Simulation summary

- alpha-quartz SiO2, magnesium substituting for silicon neighboring tin substituting for silicon (Mg_{Si}–Sn_{Si}), spin-polarized, total moment 1 μB at charge state +1 and 0 μB at charge state 0: HSE06 hybrid DFT (remark: it has rearranged away from the named sites; the same atoms are lower as another defect) mass-weighted displacement ΔQ between the charge states (+1/0) 4.48 amu^½ Å, largest displacement of an atom between the charge states (+1/0) 0.55 Å
- monoclinic HfO2 (space group P21/c), In on Hf's site, net spin 1 μB at charge 0 and 0 μB at charge -1: HSE06 hybrid DFT (remark: the same atoms are lower as another defect) mass-weighted displacement ΔQ between the charge states (0/-1) 3.14 amu^½ Å, largest displacement of an atom between the charge states (0/-1) 0.23 Å